DFT results

crystal; case; method; remark; ¹⁷O quadrupole coupling constant (C_Q) [MHz]; asymmetry parameter of the nuclear quadrupole interaction
InGaZnO4 in a low-density amorphous state at 4.75 g/cm³; O atom (bonded to 1 In and 2 Ga at 1.84 to 2.11 Å) (the lower in coupling of 2 such), pristine structure from quench run 5; r²SCAN; "such values missed their lab check; a learned potential made the glass"; 5.08; 0.81